{"compound": "TiMoTe4", "space_group": "#31", "system": "2D sheet, 1 layer", "method": "r²SCAN+D3(BJ)", "formation enthalpy [eV/atom]": -0.3}
{"compound": "GaAlP2", "space_group": "P3m1", "method": "PET-OMAD-S+D3(BJ) (machine-learned potential)", "formation enthalpy [eV/atom]": -0.4}
{"compound": "ordered ScAs0.25P0.75", "space_group": "#221", "method": "PET-OMat-S (machine-learned potential)", "formation enthalpy [eV/atom]": -1.5}
{"compound": "CuNiSn8", "space_group": "#21", "method": "PET-OMat-S (machine-learned potential)", "formation enthalpy [eV/atom]": -0.1}
{"compound": "Li4MgHg3", "space_group": "Im-3m", "method": "r2SCAN", "formation enthalpy [eV/atom]": -0.3}
{"compound": "SrCaOsH6", "space_group": "#216", "method": "PBEsol", "formation enthalpy [eV/atom]": -0.6}
{"compound": "NbW3Se7S", "space_group": "#6", "method": "r2SCAN", "remark": "doubtful: it includes the strain energy of another functional's geometry", "formation enthalpy [eV/atom]": -0.6}
{"compound": "α-PtO2", "space_group": "#186", "observed": "PtO2 (phase not stated): formation enthalpy -133.98 kJ/mol, or -0.46287 eV/atom (298 K)", "method": "MACE-MPA-0+D3(BJ) (machine-learned potential)", "formation enthalpy [eV/atom]": -0.6}
{"compound": "Na3AgIn2", "space_group": "#227", "method": "PET-OMAD-S (machine-learned potential)", "formation enthalpy [eV/atom]": -0.1}
{"compound": "CaAg3", "space_group": "Pm-3m", "method": "PBE", "formation enthalpy [eV/atom]": -0.1}
{"compound": "Hf2CoCuGe2", "space_group": "R3m", "method": "PET-OMat-S (machine-learned potential)", "formation enthalpy [eV/atom]": -0.5}
{"compound": "K2SeBr3Cl3", "space_group": "#166", "method": "PBE+D3", "remark": "doubtful: it includes the strain energy of another functional's geometry", "formation enthalpy [eV/atom]": -1.5}
{"compound": "Ba3LaAs2", "space_group": "Immm", "method": "PBEsol", "formation enthalpy [eV/atom]": -0.9}
{"compound": "ordered Mg0.5Zn0.5Ga1.5Al0.5O4", "space_group": "#160", "method": "BLYP", "remark": "doubtful: it includes the strain energy of another functional's geometry", "formation enthalpy [eV/atom]": -2.3}
{"compound": "ordered TaSe1.25S0.75", "system": "2D sheet", "method": "r2SCAN", "remark": "doubtful: it includes the strain energy of another functional's geometry", "formation enthalpy [eV/atom]": -1.0}
{"compound": "InAlGaSbAs2", "space_group": "#5", "method": "PET-OMAD-S+D3(BJ) (machine-learned potential)", "formation enthalpy [eV/atom]": -0.1}
{"compound": "TiTaNbC3", "space_group": "#156", "method": "PW91", "formation enthalpy [eV/atom]": -0.8}
{"compound": "ordered K0.5Na1.5TeO3", "space_group": "#147", "method": "LDA", "remark": "doubtful: it includes the strain energy of another functional's geometry", "formation enthalpy [eV/atom]": -1.7}
{"compound": "LiNbO3-type LiTaO3", "observed": "formation enthalpy -1419.2 kJ/mol, or -2.9418 eV/atom (hexagonal, 298 K)", "method": "RPBE", "formation enthalpy [eV/atom]": -2.6}
{"compound": "TiV2W3N6", "space_group": "Imm2", "method": "MACE-MPA-0 (machine-learned potential)", "formation enthalpy [eV/atom]": -0.7}
{"compound": "ordered Ta0.5Nb0.5As0.5P0.5", "space_group": "#7", "method": "PBE", "formation enthalpy [eV/atom]": -0.8}
{"compound": "LaMnFeIr2As12", "space_group": "#2", "method": "PBE", "formation enthalpy [eV/atom]": -0.5}
{"compound": "Y2BiO2", "space_group": "#139", "method": "r2SCAN", "formation enthalpy [eV/atom]": -3.0}
{"compound": "ScBiSb2Te6", "space_group": "#8", "system": "2D sheet, 1 layer", "method": "rVV10", "formation enthalpy [eV/atom]": -0.3}
{"compound": "Zr3TaSe8", "space_group": "#10", "method": "optB88-vdW", "remark": "doubtful: it includes the strain energy of another functional's geometry", "formation enthalpy [eV/atom]": -1.2}
{"compound": "ordered Zr1.5Ti0.5N", "space_group": "#38", "method": "r2SCAN", "formation enthalpy [eV/atom]": -1.4}
{"compound": "ordered Ga0.5Sc1.5BN3", "space_group": "#8", "method": "PBEsol", "remark": "doubtful: it includes the strain energy of another functional's geometry", "formation enthalpy [eV/atom]": -1.1}
{"compound": "BaBi2Cl8", "space_group": "#12", "method": "PET-OMat-S (machine-learned potential)", "formation enthalpy [eV/atom]": -1.5}
{"compound": "LaNiZn", "space_group": "#189", "method": "MACE-MPA-0 (machine-learned potential)", "formation enthalpy [eV/atom]": -0.4}
{"compound": "ordered Mg2Al0.5In0.5B6", "space_group": "#71", "method": "PET-OMAD-S (machine-learned potential)", "formation enthalpy [eV/atom]": 0.0}
{"compound": "ordered MnSi0.5Ge0.5", "space_group": "#4", "method": "PBE", "formation enthalpy [eV/atom]": -0.3}
{"compound": "Ge2SiC", "space_group": "R3m", "method": "PBE", "remark": "doubtful: it includes the strain energy of another functional's geometry", "formation enthalpy [eV/atom]": 0.6}